formula	symmetry	system	method	highest directional κL at room temperature (r2SCAN+vdW) [W/m-K]	κL (avg., isotopically pure, 300 K, r2SCAN-BTE) [W/m-K]	4ph scattering rate Γ_4ph normalised by the total rate for heat-carrying modes at room temperature (BTE with r2SCAN force constants) [%]	Λ at κ_cum/κL = 0.5 (r2SCAN phonon BTE, 300 K) [nm]
ErOCl	P63mc	temperature: 300	r2SCAN+rVV10	19.3	13.68	4	44.3